We ran LDA on Pb2TiMoO6 in No. 87 and found that its DOS within ~0.2 eV of E_F is 0.374 states/eV per atom.